Computed values

Calculations on the dissociation of adsorbed CH3CH(CH3)OH into adsorbed CH3CH(CH3)O and H on CO-precovered Rh(111) (9.9 CO per nm²) (A = 1.01 nm²) with harmonic transition-state theory on rev-vdW-DF2 (remark: this method missed its lab check on clean surfaces' barriers; may be too fast, as any rise to the separated fragments isn't counted) yield a decadic logarithm of the forward rate coefficient in s⁻¹ at 200 °C of -0.9, a decadic logarithm of the forward rate coefficient in s⁻¹ at 300 °C of 1.5, a decadic logarithm of the forward rate coefficient in s⁻¹ at 400 °C of 3.1 and a log10(s_r) at 300 °C, with s_r the reactive sticking coefficient without blocking by the layer of -10.7. Calculations on the reaction Ru(EtCp)* → Ru* + (EtCp)* on Ru(10-11) with harmonic transition-state theory on r2SCAN+rVV10//rev-vdW-DF2 (remark: the same calculation in rev-vdW-DF2 missed its lab check on barriers; an earlier saddle may be higher; only an estimate, as no saddle converged) yield a decadic logarithm of the forward rate coefficient in s⁻¹ at 200 °C of 0.2, a decadic logarithm of the forward rate coefficient in s⁻¹ at 300 °C of 2.4, a decadic logarithm of the forward rate coefficient in s⁻¹ at 400 °C of 3.9 and a log10 k_b (s⁻¹ per site, unit coverages) at 300 °C of 1.1. With harmonic transition-state theory on optB88-vdW//rev-vdW-DF2, we obtain for the step with initial state CO* and final state C* + O* on Mo (321) (remark: the same calculation in rev-vdW-DF2 missed its lab check on barriers) a decadic logarithm of the forward rate coefficient in s⁻¹ at 200 °C of 7.1, a decadic logarithm of the forward rate coefficient in s⁻¹ at 300 °C of 8.0, a decadic logarithm of the forward rate coefficient in s⁻¹ at 400 °C of 8.7, a log10 k_b (s⁻¹ per site, unit coverages) at 300 °C of -3.4 and a log10 of the probability of reaction per surface impingement from the gas at 300 °C of 0.0. With harmonic transition-state theory on optB88-vdW//rev-vdW-DF2, we obtain for the reaction AlH2(acac)* → AlH(acac)* + H* on Ir(111) (acac: acetylacetonate) (remark: the same calculation in rev-vdW-DF2 missed its lab check on barriers; a bond is so stretched that an adsorbate may be little more than its pieces) a decadic logarithm of the forward rate coefficient in s⁻¹ at 200 °C of 12.8, a decadic logarithm of the forward rate coefficient in s⁻¹ at 300 °C of 12.9 and a decadic logarithm of the forward rate coefficient in s⁻¹ at 400 °C of 13.0.